First-principles data

hexagonal Zr3NiAu2Al3 (P-62m, No. 189) | r2SCAN | formation energy: -0.72 eV/atom
RbPaSe2 (R-3m) | r²SCAN+rVV10 | formation energy: -1.54 eV/atom
triclinic Pb2Cu7(AsO4)6 (P-1, No. 2) | r2SCAN | formation energy: -1.17 eV/atom
monoclinic C10H6Br6HgN2 (C2/m, No. 12) | r²SCAN+rVV10 | formation energy: -0.01 eV/atom
monoclinic Rb2ThUS6 (P21/c, No. 14) | r²SCAN+rVV10 | formation energy: -1.69 eV/atom
trigonal YScNpO6 (P-31c, No. 163) | r²SCAN+U | formation energy: -3.48 eV/atom
C10H6Br2O2S3 (P-1) | r²SCAN+rVV10 | formation energy: -0.07 eV/atom
tetragonal CaRhIrAl2 (P4/nmm, No. 129) | r2SCAN | formation energy: -0.86 eV/atom
ScMg2Ag6 (C2/c) | r2SCAN | formation energy: -0.14 eV/atom
triclinic Cu3ZnV4O14 (P1, No. 1) | r²SCAN+U | formation energy: -1.88 eV/atom
tetragonal CuMg2F6 (P42/mnm, No. 136) | r²SCAN+U | formation energy: -3.18 eV/atom
trigonal UZr2Se6 (P-31m, No. 162) | r²SCAN+rVV10 | formation energy: -1.52 eV/atom
monoclinic Ir2Zn5 (C2/c, No. 15) | r2SCAN | formation energy: -0.24 eV/atom
NbNiRuCu (Pmmm) | r2SCAN | formation energy: -0.17 eV/atom
triclinic HfTi3Nb (P-1, No. 2) | r2SCAN | formation energy: 0.07 eV/atom
tetragonal Rh2AuSi (P4/mmm, No. 123) | r2SCAN | formation energy: -0.51 eV/atom